First-principles data

* aluminium orthovanadate (AlVO₄) (space group Cmcm): r2SCAN calculated smallest direct gap 3.477 eV
* K3InBr4 (space group I4/mmm): PBEsol calculated smallest direct gap 2.242 eV
* silver aluminium oxide (AgAlO₂), (100)-oriented film, thickness ~11 Å, Au replacing the outermost Ag atoms: HSE12+SOC calculated smallest direct gap 3.507 eV
* Ca₅SrO₆ (space group C2/m), (0 1 0) slab, slab thickness = 10.3 Å: r2SCAN calculated smallest direct gap 2.656 eV
* palladium(II) selenite (PdSeO₃) (space group C2/m), 2D form, thickness 1 layer: rVV10 calculated smallest direct gap 0.229 eV
* AgK₂Rb₃Sb₂ (space group R3̄m), (112̄0) slab, slab thickness = 9.1 Å: HSE06 calculated smallest direct gap 0.447 eV
* VNbO₅ (space group P4/nmm), (1 0 0) slab, slab thickness = 10.2 Å: PBEsol calculated smallest direct gap 1.882 eV
* Hg₂Cd₂STe₃ (space group R3m), (112̄0) slab, slab thickness = 9.0 Å: HSEsol calculated smallest direct gap 1.639 eV
* W₂SeTe₃ (space group Cm), 2D form, 4-layer slab: r²SCAN+rVV10 calculated smallest direct gap 0.500 eV
* InNa₄Br₅, (100)-oriented film, approx. thickness: 14 Å, orientation: {310} (parent cubic basis), substitution: Ag for outermost Na: HISS calculated smallest direct gap 3.188 eV
* Pb₂MgS₂Se (space group P3m1), (112̄0) slab, slab thickness = 6.1 Å: HSE06 calculated smallest direct gap 1.486 eV
* Bi₄S₅Se (space group C2/m), (0 1 0) slab, slab thickness = 6.1 Å: PBEsol calculated smallest direct gap 0.739 eV
* Ga₄InP₄Sb (space group Imm2), (1 0 0) slab, slab thickness = 4.0 Å: WC calculated smallest direct gap 1.670 eV
* RbLi2F3 (space group Immm): PBEsol calculated smallest direct gap 7.287 eV
* AuScBaTe₃ (space group Cmcm), (1 1 0) slab, slab thickness = 4.2 Å: HSE06 (remark: doubtful: the cells may differ in a second way, such as a distortion that only some of them made, so their differences needn't come from the stated change) calculated smallest direct gap 1.263 eV
* Sc₂YN₃ (space group Pmmn): HSE06 calculated smallest direct gap 0.964 eV
* TiSi2C3 (space group Imm2), (100) surface, 9.4 Å film: BLYP calculated smallest direct gap 1.007 eV
* HgAsP (space group P3m1), (112̄0) slab, slab thickness = 7.0 Å: HISS calculated smallest direct gap 0.773 eV
* BiMgBaH (space group P4/nmm), (1 0 0) slab, slab thickness = 9.4 Å: MS-B86bl calculated smallest direct gap 1.277 eV
* AgScP₂Se₆ (space group P3̄1c), 2D form, 2-layer slab: TASK calculated smallest direct gap 2.398 eV
* HgZnSeTe (space group P3m1), (11-20) surface, 6.4 Å film: HISS calculated smallest direct gap 2.379 eV
* hafnium germanate (HfGeO₄) (space group P4̄2₁m), (1 0 0) slab, slab thickness = 4.6 Å: HISS calculated smallest direct gap 5.461 eV
* lithium yttrium tetrafluoride (LiYF₄) (space group I4₁/a), (0 0 1) slab, slab thickness = 5.3 Å: GW (G0W0 from r²SCAN) (remark: doubtful) calculated smallest direct gap 11.46 eV; vs observed: bulk LiYF4 (scheelite, I41/a): band gap 10.0 eV
* NiSe2 (space group P-3m1), sheet, 1 layer: HSE06+D3(BJ) calculated smallest direct gap 1.251 eV